DFT results

Formula  Symmetry  Case  Method  Remark  Result
tetragonal PtFeTi2  P4/mmm, No. 123  -  SevenNet-l3i5 (machine-learned potential)  doubtful: it relaxed to a cell whose proportions differ from the given one's by over 8%  shear modulus (VRH average) 42.83 GPa; VRH Young's modulus 118.1 GPa; elastic stiffness c11 209.4 GPa; elastic stiffness c12 146.1 GPa; elastic stiffness c13 137.3 GPa; elastic stiffness c33 195.8 GPa
MgAu2Ga  Fm-3m  +1.6% biaxial strain in the (001) plane  PET-MAD-S 1.6 (machine-learned potential)  -  strain energy -0.324 meV per atom; average of the two in-plane principal stresses (tension taken as positive) -0.150 GPa
trigonal Cd3Mg3S4Se2  P3m1, No. 156  ε_biax = +1.5% in the (0001) plane  PBEsol  -  hole conductivity effective mass (directional harmonic mean) 0.465 mₑ; strain energy 2.760 meV per atom; average of the two in-plane principal stresses (tension taken as positive) 1.266 GPa
tetragonal Pb4MgSSe4  I4/m, No. 87  ε_biax = +1% in the (001) plane  HSE06  -  lattice constant a 9.548 Å; unit cell dimension c 6.077 Å; D_calc 7.201 g/cm3; average nearest-neighbour interatomic distance 2.842 Å; shortest S–neighbor distance in the first coordination shell 2.926 Å; d_max from S to its first coordination shell 3.038 Å